Computed values

We ran rev-vdW-DF2//r2SCAN+rVV10 on ZnMe2 adsorbed on bare β-Ga2O3(010) (coverage 0.73 per nm², intact) (remark: not checked against measurements; the surface is metastable, as it has a lower form; at best metastable, as a reacted form is lower in r2SCAN+rVV10) and found that its adsorption energy (negative if bound) is -1.56 eV.
When W(NtBu)2(NMe2)2 adsorbed on amorphous Si3N4 with 4.3 NH2 and 4.3 NH per nm² (coverage 0.43 per nm², intact) is calculated with ωB97M-V//r2SCAN+rVV10 (remark: not checked against measurements; partly dissociated, with a bond stretched by over 18%; one small patch, and a learned potential made the glass; the surface is metastable, as it has a lower form; a bond of the surface opens), the adsorption energy (negative if bound) is -1.62 eV.
We ran optB88-vdW on SiH3 on clean C54-TiSi2(001) (coverage 0.64 per nm², intact) (remark: not checked against measurements; the thin slab distorts; the surface is metastable, as it has a lower form) and found that its adsorption energy (negative if bound) is -2.81 eV.
When MoCl5 adsorbed on fluorinated α-Al2O3(0001), with 15.3 bridging F per nm² (coverage 0.73 per nm², intact) is calculated with r2SCAN+rVV10 (remark: not checked against measurements), the adsorption energy (negative if bound) is -0.42 eV.
When N2 adsorbed on Rh(111) already carrying 7.0 Cl adatoms per square nanometre (1.01 nm² cell) is calculated with r2SCAN+rVV10//rev-vdW-DF2 (remark: the same calculation in rev-vdW-DF2 missed its lab check on clean surfaces; the slab's lower magnetic state isn't used), the adsorption energy E_ads (negative = bound) is -0.12 eV.
We ran RPA@PBEsol//r2SCAN+rVV10 on HF on α-cristobalite SiO2(101) with 4.9 single silanols per nm² (coverage 0.61 per nm², intact) (remark: not checked against measurements) and found that its adsorption energy (negative if bound) is -0.56 eV.
When C2H6 on 2×1-reconstructed Si0.5Ge0.5(100) with both atoms of each dimer capped by one Cl (coverage 0.82 per nm², intact) is calculated with HSE06-D3//r2SCAN+rVV10 (remark: not checked against measurements; one random arrangement of the alloy), the adsorption energy (negative if bound) is -0.18 eV.
When NH3 adsorbed on bare WC(0001), ending in W (coverage 1.14 per nm², intact) is calculated with RPBE (remark: the same calculation in r2SCAN+rVV10 missed its lab check), the adsorption energy (negative if bound) is -0.79 eV.
When SiO adsorbed on Si-terminated MnP-type RhSi(011) (axes b < a < c) is calculated with RPBE//rev-vdW-DF2 (remark: the same calculation in rev-vdW-DF2 missed its lab check), the adsorption energy E_ads (negative = bound) is -2.41 eV and the energy of formation from H2O(g), SiH4(g) and H2(g) is -1.06 eV.
When SiF4 on Si-terminated TaSi2(10-12) is calculated with RPBE//rev-vdW-DF2 (remark: the same calculation in rev-vdW-DF2 missed its lab check), the adsorption energy E_ads (negative = bound) is 0.08 eV and the energy of formation from HF(g), SiH4(g) and H2(g) is -4.55 eV.
We ran HSE06-D3//r2SCAN+rVV10 on SiMe3(NHSiMe3) adsorbed on hydroxylated wurtzite ZnO(10-10), with 3.0 terminal OH, 3.0 bridging OH and 3.0 H2O per nm² (coverage 0.75 per nm², intact) (remark: not checked against measurements) and found that its adsorption energy (negative if bound) is -1.01 eV.
When CO2 on hydroxylated bixbyite Y2O3(111) with 3.1 bridging OH per nm² (coverage 0.52 per nm², intact) is calculated with rev-vdW-DF2//r2SCAN+rVV10 (remark: not checked against measurements), the adsorption energy (negative if bound) is -1.47 eV.
When pyrrole adsorbed on hydroxylated anatase TiO2(001), with 4.7 terminal OH per nm² (coverage 0.78 per nm², intact) is calculated with rev-vdW-DF2//r2SCAN+rVV10 (remark: not checked against measurements; the real surface's reconstruction is left out), the adsorption energy (negative if bound) is -0.56 eV.
We ran rev-vdW-DF2 on RuCp2 adsorbed on TiN(111), with a full layer of O in the places of the next N, and H on one O in three (coverage 1.08 per nm², intact) (remark: not checked against measurements; an idealized termination) and found that its adsorption energy (negative if bound) is -0.80 eV.
When TiF4 on O-precovered Ru(0001) (quarter monolayer, hcp hollows, 2×2 periodicity) (coverage 0.99 per nm², intact) is calculated with rev-vdW-DF2 (remark: not checked against measurements; a bond of the surface opens), the adsorption energy (negative if bound) is -0.72 eV.
When ZnEt2 adsorbed on GaN(0001), with OH on three in four of the top Ga atoms and H2O on the rest (coverage 0.95 per nm², intact) is calculated with RPBE-D3//r2SCAN+rVV10 (remark: not checked against measurements; the slab has an unscreened polarization field; the surface is metastable, as it has a lower form), the adsorption energy (negative if bound) is -0.39 eV.